Calculated properties

Compound	Space group	Case	Theory	E_surf [J m-2]
Fe3CoSi4	P1	(011) surface plane	r²SCAN	2.26
Li4Cu2NbVS8	P-4m2	(110) surface plane	r²SCAN	0.26
BiSc2O2	I4/mmm	(001) surface plane	r²SCAN	0.81
MgFeScO4	P4122	(111) surface plane	r2SCAN+U	1.70
Hf2CN	R-3m	(10-14) surface	r²SCAN	1.74
Hf3SnO8	P2	(11-1) surface plane	r²SCAN	1.53
Cs2LuGaO4	P1	(100) surface plane	r²SCAN	0.73
BaSrV2O6	P63/mmc	(11-22) surface plane	r²SCAN	0.86